Calculated properties

| compound | system | method | remark | segregation energy from a substitutional site in bulk Ir (negative if bound) (most stable site) [eV] |
|---|---|---|---|---|
| Ag at the Σ11 (113)[1-10] symmetric tilt grain boundary of fcc Ir | one solute atom per 0.86 nm² | r2SCAN meta-GGA | this method missed its lab check | -0.44 |